Calculated properties

Compound	Space group	Case	Method	Remark	Result
Sr2(SeO4)F2	C2/c	mobile holes (h⁺)	r²SCAN with spin–orbit coupling	-	Seebeck coefficient at 600 K and a carrier concentration of 1e+18 cm⁻³ 727 uV/K; Seebeck coefficient at 600 K and a carrier concentration of 1e+19 cm⁻³ 529 uV/K; Seebeck coefficient at 600 K and a carrier concentration of 1e+20 cm⁻³ 331 uV/K; Seebeck coefficient at 600 K and a carrier concentration of 1e+21 cm⁻³ 133 uV/K
Rb2Hg2PdBr8	C2/m	holes	r²SCAN with spin–orbit coupling	The undoped crystal's own electrons and holes change the coefficient by 10 μV/K or more up to 10¹⁸ per cm³ at 900 K, and the second set's often at heavier doping and lower temperature too. Those values hang on the gap, and on giving electrons and holes the same relaxation time. r2SCAN usually makes a gap too narrow. HSE06 gives these bands a gap of 2.71 eV; The holes are so heavy that they may hop rather than move in bands, which the calculation assumes	Seebeck coefficient at 600 K and a carrier concentration of 1e+18 cm⁻³ 734 uV/K; Seebeck coefficient at 600 K and a carrier concentration of 1e+19 cm⁻³ 536 uV/K; Seebeck coefficient at 600 K and a carrier concentration of 1e+20 cm⁻³ 336 uV/K; Seebeck coefficient at 600 K and a carrier concentration of 1e+21 cm⁻³ 129 uV/K
RbAuTe	Pmma	conduction electrons	r²SCAN with spin–orbit coupling	The undoped crystal's own electrons and holes change the coefficient by 10 μV/K or more up to 10¹⁸ per cm³ at 900 K, and the second set's often at heavier doping and lower temperature too. Those values hang on the gap, and on giving electrons and holes the same relaxation time. r2SCAN usually makes a gap too narrow. HSE06 gives these bands a gap of 1.40 eV	Seebeck coefficient at 600 K and a carrier concentration of 1e+18 cm⁻³ -499 uV/K; Seebeck coefficient at 600 K and a carrier concentration of 1e+19 cm⁻³ -303 uV/K; Seebeck coefficient at 600 K and a carrier concentration of 1e+20 cm⁻³ -124 uV/K
chalcopyrite silver gallium diselenide	-	conduction electrons	r²SCAN with spin–orbit coupling	-	Seebeck coefficient at 600 K and a carrier concentration of 1e+18 cm⁻³ -298 uV/K; Seebeck coefficient at 600 K and a carrier concentration of 1e+19 cm⁻³ -129 uV/K; Seebeck coefficient at 600 K and a carrier concentration of 1e+20 cm⁻³ -42 uV/K
indium mononitride (InN)	-	mobile holes (h⁺)	HSE06 with spin–orbit coupling	-	Seebeck coefficient at 600 K and a carrier concentration of 1e+18 cm⁻³ 684 uV/K; Seebeck coefficient at 600 K and a carrier concentration of 1e+19 cm⁻³ 505 uV/K; Seebeck coefficient at 600 K and a carrier concentration of 1e+20 cm⁻³ 309 uV/K; Seebeck coefficient at 600 K and a carrier concentration of 1e+21 cm⁻³ 132 uV/K
trizirconium tetranitride (Zr3N4)	Pnma	conduction electrons	r²SCAN with spin–orbit coupling	-	Seebeck coefficient at 600 K and a carrier concentration of 1e+18 cm⁻³ -702 uV/K; Seebeck coefficient at 600 K and a carrier concentration of 1e+19 cm⁻³ -503 uV/K; Seebeck coefficient at 600 K and a carrier concentration of 1e+20 cm⁻³ -304 uV/K; Seebeck coefficient at 600 K and a carrier concentration of 1e+21 cm⁻³ -102 uV/K
MgBeTe2	Pmn21	mobile holes (h⁺)	r²SCAN with spin–orbit coupling	-	Seebeck coefficient at 600 K and a carrier concentration of 1e+18 cm⁻³ 547 uV/K; Seebeck coefficient at 600 K and a carrier concentration of 1e+19 cm⁻³ 352 uV/K; Seebeck coefficient at 600 K and a carrier concentration of 1e+20 cm⁻³ 182 uV/K; Seebeck coefficient at 600 K and a carrier concentration of 1e+21 cm⁻³ 67 uV/K
HfGeTe4	Cmc21	mobile holes (h⁺)	r²SCAN with spin–orbit coupling	The undoped crystal's own electrons and holes change the coefficient by 10 μV/K or more up to 10¹⁸ per cm³ at 600 K and up to 10¹⁹ at 900 K, and the second set's often at heavier doping and lower temperature too. Those values hang on the gap, and on giving electrons and holes the same relaxation time. r2SCAN usually makes a gap too narrow. HSE06 gives these bands a gap of 0.64 eV	Seebeck coefficient at 600 K and a carrier concentration of 1e+18 cm⁻³ 211 uV/K; Seebeck coefficient at 600 K and a carrier concentration of 1e+19 cm⁻³ 290 uV/K; Seebeck coefficient at 600 K and a carrier concentration of 1e+20 cm⁻³ 145 uV/K; Seebeck coefficient at 600 K and a carrier concentration of 1e+21 cm⁻³ 61 uV/K
lithium monoarsenide (LiAs)	P21/c	conduction electrons	r²SCAN with spin–orbit coupling	The undoped crystal's own electrons and holes change the coefficient by 10 μV/K or more up to 10¹⁸ per cm³ at 600 K and up to 10¹⁹ at 900 K, and the second set's often at heavier doping and lower temperature too. Those values hang on the gap, and on giving electrons and holes the same relaxation time. r2SCAN usually makes a gap too narrow. HSE06 gives these bands a gap of 0.98 eV	Seebeck coefficient at 600 K and a carrier concentration of 1e+18 cm⁻³ -571 uV/K; Seebeck coefficient at 600 K and a carrier concentration of 1e+19 cm⁻³ -388 uV/K; Seebeck coefficient at 600 K and a carrier concentration of 1e+20 cm⁻³ -203 uV/K; Seebeck coefficient at 600 K and a carrier concentration of 1e+21 cm⁻³ -83 uV/K
kesterite Ag2ZnSiSe4	-	conduction electrons	HSE06 with spin–orbit coupling	-	Seebeck coefficient at 600 K and a carrier concentration of 1e+18 cm⁻³ -345 uV/K; Seebeck coefficient at 600 K and a carrier concentration of 1e+19 cm⁻³ -162 uV/K; Seebeck coefficient at 600 K and a carrier concentration of 1e+20 cm⁻³ -50 uV/K
xenotime-type scandium orthoarsenate	-	conduction electrons	r²SCAN with spin–orbit coupling	-	Seebeck coefficient at 600 K and a carrier concentration of 1e+18 cm⁻³ -533 uV/K; Seebeck coefficient at 600 K and a carrier concentration of 1e+19 cm⁻³ -338 uV/K; Seebeck coefficient at 600 K and a carrier concentration of 1e+20 cm⁻³ -171 uV/K; Seebeck coefficient at 600 K and a carrier concentration of 1e+21 cm⁻³ -80 uV/K
Ba3SnP3	P21/c	electrons	HSE06 with spin–orbit coupling	-	Seebeck coefficient at 600 K and a carrier concentration of 1e+18 cm⁻³ -634 uV/K; Seebeck coefficient at 600 K and a carrier concentration of 1e+19 cm⁻³ -437 uV/K; Seebeck coefficient at 600 K and a carrier concentration of 1e+20 cm⁻³ -246 uV/K; Seebeck coefficient at 600 K and a carrier concentration of 1e+21 cm⁻³ -89 uV/K
Al2Si4O10(O2)	P-1	mobile holes (h⁺)	r²SCAN with spin–orbit coupling	The holes are so heavy that they may hop rather than move in bands, which the calculation assumes	Seebeck coefficient at 600 K and a carrier concentration of 1e+18 cm⁻³ 784 uV/K; Seebeck coefficient at 600 K and a carrier concentration of 1e+19 cm⁻³ 585 uV/K; Seebeck coefficient at 600 K and a carrier concentration of 1e+20 cm⁻³ 386 uV/K; Seebeck coefficient at 600 K and a carrier concentration of 1e+21 cm⁻³ 179 uV/K
CaGaGe	P63/mmc	conduction electrons	HSE06 with spin–orbit coupling	-	Seebeck coefficient at 600 K and a carrier concentration of 1e+18 cm⁻³ -32 uV/K; Seebeck coefficient at 600 K and a carrier concentration of 1e+19 cm⁻³ -32 uV/K; Seebeck coefficient at 600 K and a carrier concentration of 1e+20 cm⁻³ -33 uV/K; Seebeck coefficient at 600 K and a carrier concentration of 1e+21 cm⁻³ -34 uV/K
Cs4CaMg3F12	R-3m	conduction electrons	r²SCAN with spin–orbit coupling	-	Seebeck coefficient at 600 K and a carrier concentration of 1e+18 cm⁻³ -483 uV/K; Seebeck coefficient at 600 K and a carrier concentration of 1e+19 cm⁻³ -288 uV/K; Seebeck coefficient at 600 K and a carrier concentration of 1e+20 cm⁻³ -116 uV/K
ZrSnS3	Pnma	conduction electrons	r²SCAN with spin–orbit coupling	The undoped crystal's own electrons and holes change the coefficient by 10 μV/K or more up to 10¹⁸ per cm³ at 900 K, and the second set's often at heavier doping and lower temperature too. Those values hang on the gap, and on giving electrons and holes the same relaxation time. r2SCAN usually makes a gap too narrow. HSE06 gives these bands a gap of 1.52 eV	Seebeck coefficient at 600 K and a carrier concentration of 1e+18 cm⁻³ -664 uV/K; Seebeck coefficient at 600 K and a carrier concentration of 1e+19 cm⁻³ -466 uV/K; Seebeck coefficient at 600 K and a carrier concentration of 1e+20 cm⁻³ -268 uV/K; Seebeck coefficient at 600 K and a carrier concentration of 1e+21 cm⁻³ -87 uV/K